Calculations on a Mg substitutional on B in c-boron nitride (charge +1, spin 1, about C3v symmetry) with DD-PBE0 on HSE06 geometries (remark: probably depends on the cell's size) yield a sum of B atomic spin populations of -0.03 electrons, a sum of Mg atomic spin populations of 0.04 electrons and a sum of N atomic spin populations of 1.99 electrons.
Calculations on a B substitutional on Mg next to a B substitutional on Mg in magnesium oxide [Fm-3m, cubic] (charge -1, spin 1/2, about C2v symmetry) with HSE06 yield a sum of B atomic spin populations of 0.64 electrons, a sum of Mg atomic spin populations of 0.04 electrons and a sum of O atomic spin populations of 0.32 electrons.
Calculations on a Be substitutional on Ga next to a B substitutional on Ga in wurtzite gallium nitride [P6$_3$mc, hexagonal] (charge 0, spin 1/2, about Cs symmetry) with PBEsol on HSE06 geometries yield a sum of B atomic spin populations of -0.01 electrons, a sum of Be atomic spin populations of 0.01 electrons, a sum of Ga atomic spin populations of 0.01 electrons and a sum of N atomic spin populations of 0.99 electrons.
With DD-PBE0 on HSE06 geometries, we obtain for B on Si's site next to interstitial Li in α-quartz SiO2 [P3221] (charge +1, spin 1/2, about C1 symmetry) a sum of B atomic spin populations of 0.00 electrons, a sum of Li atomic spin populations of 0.00 electrons, a sum of O atomic spin populations of 1.01 electrons and a sum of Si atomic spin populations of -0.01 electrons.
With HSE06, we obtain for a vacant O site next to a B substitutional on Si in zircon-type hafnium silicate (charge +2, spin 1/2, about Cs symmetry) a sum of B atomic spin populations of -0.02 electrons, a sum of Hf atomic spin populations of -0.01 electrons, a sum of O atomic spin populations of 1.03 electrons and a sum of Si atomic spin populations of 0.00 electrons.
With HSE06, we obtain for B on Si's site next to P on Si's site in Si2N2O [Cmc21] (charge -1, spin 1/2, about C1 symmetry) (remark: this charge is never the stable one) a sum of B atomic spin populations of 0.06 electrons, a sum of N atomic spin populations of 0.27 electrons, a sum of O atomic spin populations of 0.14 electrons, a sum of P atomic spin populations of 0.41 electrons and a sum of Si atomic spin populations of 0.12 electrons.